Calculated properties

r2SCAN meta-GGA predicts that the (001) facet of AuCu₂ (#141) (17.2 Å film) (remark: doubtful) has an average DOS within approximately ±0.2 eV of the Fermi level of 0.347 states/eV per atom.

r2SCAN meta-GGA predicts that the (010) facet of α-HfSb₂ (3.7 Å film) has a vacuum work function of 4.12 eV.

PET-MAD-S 1.6 (machine-learned potential) predicts that Ba₄MgIn (#123) has an elastic stiffness constant C44 of 9.40 GPa, a Poisson's ratio from the Hill-averaged bulk and shear moduli of 0.219, a polycrystalline longitudinal sound velocity of 2.518 km s⁻¹, a vt (polycrystal) of 1.510 km s⁻¹ and a ΘD (elastic) of 136.5 K.

GGA-PBEsol gives a neutral tungsten monovacancy in WSiC₂ (#160) (28-atom cell) an average DOS within approximately ±0.4 eV of the Fermi level of 0.379 states/eV per atom.